Simulation summary

Ti6CN5 (P2/m); PET-MAD-S 1.6 (machine-learned potential); modulus of rigidity (Hill average) 159.6 GPa; E_Hill 394.6 GPa
CoIrMo2 (P3m1), +1% biaxial strain in the (0001) plane; r2SCAN+rVV10; magnetization M 0.34 μ_B/atom
ordered Sc0.75In0.25N (I4/mmm); HSE03; calculated lowest direct band-gap energy E_dir 1.591 eV
Li2GeO3 (lithium metagermanate) (Cmc21); r²SCAN; lowest optical phonon frequency at Γ (imaginary shown as negative) 155.4 cm^-1